Simulation summary

| Formula | Symmetry | Functional | Remark | Formation energy per atom [eV per atom] | experiment |
|---|---|---|---|---|---|
| Ti3VMn4B4 | Amm2 | SevenNet-l3i5 (machine-learned potential) | - | -0.48 | - |
| B1 MgO | - | DFT (PBE) | doubtful: it includes the strain energy of another functional's geometry | -2.66 | formation enthalpy -143.84 kcal/mol (fcc, 298 K) |
| HfTiGe2 | Amm2 | DFT-LDA | - | -0.54 | - |
| NbSiC2 | P3m1 | AM05 | doubtful: it includes the strain energy of another functional's geometry | 0.05 | - |